We ran LAK ΔSCF on r2SCAN geometries on an In atom (with a share of the trapped electrons; neighbours O at 2.12, 2.16 and 2.23 Å; nearest metal In at 2.84 Å; 2.12 Å from the defect) at an O vacancy (charge 0; the missing O was bonded to 4 In; nearest metals In at 2.1 Å, In at 2.2 Å, In at 2.6 Å, In at 2.7 Å and Zn at 3.3 Å) in amorphous In-Zn oxide (In:Zn = 5:1) (remark: not checked against measurements; a learned potential made the glass; the structure isn't a minimum in HSE06) and found that its In 3d XPS binding energy shift vs. the mean over In atoms in the defect-free film is 0.00 eV.

We ran LAK ΔSCF on r2SCAN geometries on the metal atom (of those within 4 Å) whose 1s level changes most at interstitial H (charge +1) in amorphous In-Ga-Zn oxide (In:Ga:Zn = 5:1:3) (remark: not checked against measurements; a learned potential made the glass; without the cell's charged background, about 0.2 eV higher per unit of positive charge; some sites include a lasting rearrangement of the glass) and found that its In 3d core-level shift (CLS) averaged over 8 In sites and referenced to the mean In binding energy in the defect-free film is 0.30 eV, its min. ΔBE(In 3d) (8 In sites, vs. mean In BE of the defect-free film) is -0.12 eV, its highest indium 3d binding-energy shift among the 8 sites occupied by indium, with that element's mean in the defect-free film taken as zero is 0.84 eV, its average In 3d binding energy shift of the 5 In atoms coordinated by 5 O, with respect to the In average in the defect-free film is 0.33 eV and its average In 3d binding energy shift of the 3 In atoms coordinated by 6 O, with respect to the In average in the defect-free film is 0.24 eV.

We ran r2SCAN ΔSCF on an In atom (with a share of the trapped electrons; neighbours O at 2.11, 2.13 and 2.17 Å; nearest metal In at 2.80 Å; 3.19 Å from the defect) at an O vacancy holding one H (charge -1; as H on metal; the missing O was bonded to 1 In, 1 Ga and 2 Zn; nearest metals Zn at 1.9 Å, Ga at 1.9 Å, Zn at 2.4 Å, In at 3.2 Å and Ga at 3.4 Å) in amorphous In-Ga-Zn-O (In:Ga:Zn = 3:1:2) (remark: not checked against measurements; a learned potential made the glass; it may ionize in a larger cell; metals trap two of the electrons, and in HSE06 such forms are almost never as stable as charge +1; without the cell's charged background, about 0.2 eV higher per unit of positive charge) and found that its In 3d XPS binding energy shift vs. the mean over In atoms in the defect-free film is -0.17 eV.

When an In atom (bonded to 3 O at 2.08 to 2.16 Å and 1 N at 2.16 Å; bonded to the added N; 6.0 Å into the amorphous InGa3Zn2O8 from the interface) at an O vacancy with added N (charge -1; 6.2 Å into the amorphous InGa3Zn2O8 from the interface) in a stack of amorphous HfO₂ film on amorphous InGa₃Zn₂O₈ is calculated with HSE06 ΔSCF (remark: atoms' shifts narrowly missed their lab check; one small model of the interface; includes a wider rearrangement of the stack), the ΔBE (In 3d, same atom, with defect minus without) is -0.29 eV.